When the reaction Al* + F* + CH3OH(g) → Al(OCH3)* + HF(g) at a top Al atom (originally bonded to 3 N and 3 F) on AlN (0001) slab carrying 0.75 F per top Al (1.33 nm² cell) is calculated with r2SCAN+rVV10 (remark: not checked against measurements; the polar slab has an unscreened field), the ΔE_rxn for the ligand-uptake step is -0.20 eV.
We ran r2SCAN-D4//ωB97X-D3(BJ) on the metathesis reaction IrCl3 + AlH(CH3)2 → IrHCl2 + Al(CH3)2Cl in the gas phase (remark: not checked against measurements; strong spin-orbit coupling is left out) and found that its ΔH of reaction at 298 K is -192.0 kJ mol⁻¹.
We ran PBEsol on the band of the rock of CH3 bonded to C (mixed with the rock of CH3 bonded to N; C-C stretch of CH3 bonded to C; the highest in wavenumber of 3 such; 3 modes per cell) at the reacting site before the step O-H* + O-Hf(NEtMe)3* → (O)2Hf(NEtMe)2* + HNEtMe (earlier: Hf(NEtMe)4 binds at O-H and loses NEtMe as HNEtMe) on amorphous SiO2 surface carrying 4.1 × 10¹⁴ OH/cm² (1.5 nm² cell) (remark: such values missed their lab check in r2SCAN+rVV10; one small patch, and a learned potential made the glass) and found that its ω_harm (intensity-weighted mean) is 1046 cm^-1.
We ran r2SCAN on interfacial Sb in the Cu(111)/N-TiN(111) coincidence interface (N-terminated TiN) (one solute atom per 0.66 nm², matched at 4:3 surface cells, rotated by 30°, TiN strained by -2.4% and -2.4%) (remark: not checked against measurements; an idealized interface, with no sites tried inside the TiN) and found that its lowest segregation energy, referenced to a substitutional site in bulk Cu (negative values favour segregation) is 0.15 eV.
We ran r2SCAN on near-interfacial V_O defect with one H atom added, a-La2O3 on a-SiO2 (1.6 Å into the amorphous SiO2 from interface 1) (remark: one site in one model; the passivant doesn't stay bonded at the defect; the defect moves or rebonds away from this site; its depth differs with its charge; this method missed its lab check) and found that its equilibrium O-H bond length, charge state +3 is 0.983 Å, its ωe of the O-H stretch, charge state +3 is 3362 cm^-1, its anharmonic O-H stretch vibration wavenumber, q = +3 is 3084 cm^-1, its O-D stretch frequency in the harmonic approximation, charge state +3 is 2448 cm^-1 and its anharmonic ν(O-D), q = +3 is 2301 cm^-1.
We ran r2SCAN on an O atom (bonded to 2 Ga and 1 Zn; 3.88 Å from the defect) at an O vacancy with one H 3.6 Å away (charge -1; as H on metal; the missing O was bonded to 2 Ga and 1 Zn; the metals nearest to the vacant site are Ga at 1.5 Å, Ga at 1.6 Å, Zn at 2.1 Å, Ga at 3.2 Å and Ga at 3.2 Å) in gallium zinc oxide (amorphous, 2 Ga per 1 Zn) (remark: not checked against measurements; a learned potential made the glass; metals trap two of the electrons; includes a lasting rearrangement of the glass; without the cell's charged background, about 0.2 eV higher per unit of positive charge; with the core hole its sign may differ) and found that its ΔEB(O 1s, initial state) with respect to the pristine-film O average is 0.09 eV and its O 1s binding energy shift without final-state effects, relative to the same atom in the absence of the defect is -0.17 eV.
When a C atom (bonded to 2 C and N) of intact adsorbed aniline on HfO2(001) (monoclinic, hydroxylated, bridging OH at 7.6 nm⁻²) (coverage 0.95 per nm²) is calculated with r2SCAN ΔSCF on r2SCAN+rVV10 geometries (remark: its lab check passed, but had no case like this), the binding energy Eb of the carbon 1s level with respect to the vacuum level of the surface without adsorbates (calibrated to one measured line) is 291.11 eV.
We ran optB88-vdW//rev-vdW-DF2 on Zn(C2H5)2 adsorbed on Mo(110) precovered with 3.6 N(CH3)2 per nm² (1.12 nm² cell) (remark: the same calculation in rev-vdW-DF2 missed its lab check on clean surfaces; the layer rearranges into a higher form than its reference, and a lower one may exist; an adsorbed state may be short-lived) and found that its E_ads (negative if bound) is -0.58 eV.
We ran PBEsol ΔSCF on r2SCAN geometries on fluorine incorporated on the nitrogen sublattice complexed with beryllium incorporated on the gallium sublattice in GaN (charge +1, atom: Be with 3 N at 1.70 to 1.71 Å, part of the defect) (remark: such values missed their lab check, which had only other elements) and found that its Be 1s core-level shift with respect to Be_Ga in the -1 charge state is 1.08 eV.
We ran HSE06 on r2SCAN geometries on an In atom (bonded to 5 O; 2.62 Å from the defect) at an O vacancy (charge +2; the missing O was bonded to 1 In and 2 Ga; nearest metals Ga at 2.4 Å, Ga at 2.6 Å, In at 2.6 Å, In at 3.0 Å and Ga at 3.1 Å) in amorphous In-Ga oxide (In:Ga = 1:5) (remark: such values missed their lab check, which had only other elements; a learned potential made the glass; includes a lasting rearrangement of the glass) and found that its C_Q(¹¹⁵In) is 439 MHz.
We ran r2SCAN ΔSCF on an interstitial fluorine atom complexed with titanium incorporated on the zirconium sublattice in baddeleyite (ZrO2) (charge -1, atom: F with 3 Zr at 2.22 to 2.34 Å and 6 O at 2.29 to 2.63 Å, part of the defect) (remark: such values missed their lab check, which had only other elements) and found that its F 1s core-level shift with respect to F_O in the +1 charge state is -1.79 eV, its initial-state contribution to the F 1s core-level shift relative to substitutional F on the O site in charge state +1 is -1.61 eV and its core-hole screening contribution to the F 1s binding-energy shift with respect to substitutional F_O with charge +1 is -0.18 eV.
When the gas-phase oxidative addition TaHCp2 + NH3 → TaH2(NH2)Cp2 is calculated with transition-state theory with Eckart tunneling on r2SCAN-D4//ωB97X-D3(BJ) (remark: the same calculation in ωB97M-V missed its lab check on rates; needs a change of spin, so may be far slower; another path, which needs no crossing of spins, may set the rate; may be far slower at low pressure; strong spin-orbit coupling is left out), the log10 k (k in cm³ molecule⁻¹ s⁻¹, 100 °C, singlet path, high-pressure limit) is -16.7, the log10 k (k in cm³ molecule⁻¹ s⁻¹, 200 °C, singlet path, high-pressure limit) is -16.2, the log10 k (k in cm³ molecule⁻¹ s⁻¹, 300 °C, singlet path, high-pressure limit) is -15.7 and the log10 k (k in cm³ molecule⁻¹ s⁻¹, 400 °C, singlet path, high-pressure limit) is -15.4.
We ran r2SCAN on O diffusion along the Σ7 (321)[-111] symmetric tilt grain boundary in fcc Ir (remark: this method missed its lab check) and found that its Arrhenius activation energy for diffusion along [-111], including any point-defect formation term is 1.20 eV, its Arrhenius activation energy for diffusion along [1-45], including any point-defect formation term is 1.56 eV, its activation energy difference relative to bulk diffusion, along the easiest direction is -1.66 eV and its activation energy in the easiest direction minus the bulk value, plus the segregation energy is -2.78 eV.
We ran PBEsol on r2SCAN geometries on Fe migration by the interstitial mechanism in Hf in P63/mmc (remark: not checked against measurements; activation energies built on it missed their lab check) and found that its Em along [001] is 0.16 eV and its Em (3D) is 0.37 eV.
We ran PBEsol on Sc,V-codoped polar orthorhombic HfO2 (Pca2₁) with 6.25% Sc and 6.25% V on the cation sites (stress-free, one quasi-random Hf28Sc2V2O64 cell) (remark: not checked against measurements; uncertain, as one strain is very soft) and found that its Hill bulk modulus, BH is 173 GPa and its Hill shear modulus, GH is 90 GPa.
When Ga vacancy near the pseudomorphic Al0.5Ga0.5N/GaN(0001) interface (1.0 Å into the Al0.5Ga0.5N from interface 2, the N face, (000-1), of GaN against Al0.5Ga0.5N, at a site bonded to 4 N) is calculated with HSE06 (remark: one site in one model; the defect moves or rebonds away from this site; this method missed its lab check), the isotropic hyperfine coupling constant A_iso of the 14N nucleus with the most spin density, charge state +2 is 52.9 MHz.
We ran LAK on r2SCAN geometries on an O atom (bonded to 1 In and 2 Zn; to 2 In and 2 Zn without the defect; 3.81 Å from the defect) at interstitial H (charge -1; as a hydroxyl; nearest metals Zn at 2.4 Å, Zn at 2.5 Å, Zn at 2.8 Å, Zn at 2.8 Å and Zn at 2.8 Å) in amorphous In-Zn oxide (In:Zn = 1:1) (remark: such values missed their lab check; a learned potential made the glass; it may ionize in a larger cell; metals trap two of the electrons, and in HSE06 such forms are almost never as stable as charge +1; the sign means little, as η is near 1) and found that its nuclear quadrupole coupling constant C_Q of ¹⁷O is 2.46 MHz.
When RuCl2(CO)3 adsorbed on the Ru/Si-terminated (110) facet of RuSi with CsCl-type structure at an Si precoverage of 14.4 per nm² (0.97 nm² cell) is calculated with r2SCAN+rVV10//rev-vdW-DF2 (remark: the same calculation in rev-vdW-DF2 missed its lab check on clean surfaces; the surface itself rearranges), the E_ads (negative if bound) is -2.25 eV and the E_ads − E_ads(clean surface), positive if weaker is 1.12 eV.
We ran r2SCAN on Al substituting for Si at the coincidence interface of Si-terminated NiSi2(111) with N-terminated TiN(111) (one solute atom per 0.88 nm², matched at 7:12 surface cells, rotated by 10.9°, TiN strained by -2.8% and -2.8%) (remark: this method missed its lab check; an idealized interface, with no sites tried inside the TiN; may not be fully relaxed; the conductor would break within itself first; the fracture surfaces are metastable) and found that its change in ideal work of separation per segregant atom, Rice-Wang thermodynamic model, segregant on the NiSi2 fracture surface (negative if embrittling) is 0.07 eV and its segregation-induced change in W_sep per unit area (solute staying on the NiSi2 fracture surface) is 0.01 J m-2.
When arsenic incorporated on the indium sublattice in InP (net spin 0 μB at charge +2 and 1 μB at charge +1) is calculated with DD-r2SCAN (remark: from an extrapolated curve; such barriers missed their lab check, and real ones can be far lower), the classical electron capture barrier at charge +2 from the configuration coordinate diagram is 0.40 eV.
We ran DD-PBE0 on HSE06 geometries on an interstitial zinc atom in zinc-blende SiGe (an ordered alloy, charge +1, spin 1/2, about Td symmetry, nucleus: Ge with 4 Si at 2.40 Å, 4.81 Å from the atom with the most spin, mean of 4 alike) (remark: the isotropic part lacks core polarization) and found that its isotropic ⁷³Ge hyperfine constant is -3.79 MHz and its b(⁷³Ge) (hyperfine tensor with A∥ = a + 2b) is -0.06 MHz.
When the second intermediate of Si–N bond scission in SiF3–N(SiH3)2 (silicon nitride cluster model) by F⁻ in aqueous solution (1 further explicit water, etchant at 1 mol/L, associative path; at this point: adduct) is calculated with ωB97M-V/SMD//B3LYP-D4, the Wiberg bond index (WBI) for the Si-N bond to the departing group is 0.63, the central Si atomic charge (IAO) is 1.95 e, the charge of the departing N atom in the intrinsic atomic orbital basis is -1.33 e and the Si–O Wiberg index for the newly created bond is 0.28.
When silver incorporated on the aluminum sublattice in YAG (Al5Y3O12) (on the 16a site with 6 O neighbours at a mean 1.92 Å) is calculated with r2SCAN, the QTAIM charge of the Ag atom with the defect in the +2 charge state is 1.61 e, the QTAIM charge of the Ag atom with the defect in the +1 charge state is 1.46 e, the QTAIM charge of the Ag atom with the defect in the 0 charge state is 1.29 e, the QTAIM charge of the Ag atom with the defect in the -1 charge state is 1.03 e and the QTAIM charge of the Ag atom with the defect in the -2 charge state is 0.61 e.
When a 4-atom Au cluster on monolayer 1T-SnS2 (lowest form found, unreacted with the surface) is calculated with rev-vdW-DF2 (remark: the same calculation in r2SCAN+rVV10 missed its lab check), the per-atom energy with the bulk metal as zero is 1.18 eV, the per-atom atomisation energy of the adsorbed cluster into gas-phase atoms, leaving the clean slab is 2.19 eV and the energy to split into supported clusters of 2 and 2 atoms is 1.25 eV.